Calculated properties

[r2SCAN+rVV10//rev-vdW-DF2] RhCl adsorbed on N-precovered Rh(111) with 6.0 N atoms per nm², slab cell with a surface area of 1.01 nm² (remark: the same calculation in rev-vdW-DF2 missed its lab check on clean surfaces; the layer has a lower arrangement that the search missed; the slab's lower magnetic state isn't used): formation energy relative to Rh(s), HCl(g) and H₂(g) = 0.08 eV, E_ads − E_ads(clean surface), positive if weaker = -0.03 eV
[RPBE//rev-vdW-DF2] (111) face of nickel bearing a layer of surface-bound Me-amd, 1.32 nm² cell, Me-amd: N,N'-dimethylacetamidinate (remark: not checked against measurements): average formation energy per adsorbate at a coverage of 0.8 nm⁻², relative to gas-phase CH₄, NH₃ and H₂ = 5.39 eV, average formation energy per adsorbate at a coverage of 1.5 nm⁻², relative to gas-phase CH₄, NH₃ and H₂ = 5.54 eV, average formation energy per adsorbate at a coverage of 2.3 nm⁻², relative to gas-phase CH₄, NH₃ and H₂ = 5.64 eV, average formation energy per adsorbate at a coverage of 3.0 nm⁻², relative to gas-phase CH₄, NH₃ and H₂ = 5.68 eV, average formation energy per adsorbate at a coverage of 3.8 nm⁻², relative to gas-phase CH₄, NH₃ and H₂ = 6.25 eV
[r2SCAN + T-matrix and Boltzmann transport] wurtzite aluminium nitride, Co_Al defect, orientation-averaged, defect charge -1, spin moment 3 μB, neglecting scattering by free electrons and holes (remark: this method missed its lab check on dopants that give free carriers; the defect's scattering is probably a little low; leaves out scattering by the defect's spin or reorientation): threshold defect concentration (10% decrease in lattice thermal conductivity κ_lat, 300 K) = 5.2e+18 per cm³, threshold defect concentration (50% decrease in lattice thermal conductivity κ_lat, 300 K) = 9.4e+19 per cm³
[r2SCAN ΔSCF on r2SCAN+rVV10 geometries] amorphous Al₂O₃ bearing 7.2 fluorine atoms per square nanometer, Ta atom (bonded to 5 Cl, and to O of the surface) of intact adsorbed TaCl5, θ = 0.90 nm⁻² (remark: not checked against measurements; one small patch, and a learned potential made the glass; the surface is metastable, as it has a lower form; a bond of the surface opens; less sure for a transition metal in a compound): Ta 4f7/2 chemical shift referenced to the tantalum atom bonded to 5 Cl in the free TaCl₅ molecule = -0.54 eV, Ta 4f7/2 initial-state shift vs. Ta bound to 5 Cl in TaCl₅(g) = 0.18 eV, Ta 4f7/2 core-level shift minus its initial-state part, relative to Ta bonded to 5 Cl in gas-phase TaCl₅ = -0.72 eV